Simulation summary

- KLaRu2O6 in No. 38, +4.5% biaxial strain in the (001) plane, other dimensions held: MACE-MPA-0+D3(BJ) (machine-learned potential) wavenumber of the lowest-lying optical phonon at the Brillouin zone centre (negative if imaginary) 76.16 cm⁻¹
- AgNS3 in R3c: SevenNet-l3i5 (machine-learned potential) wavenumber of the lowest-lying optical phonon at the Brillouin zone centre (negative if imaginary) 19.58 cm⁻¹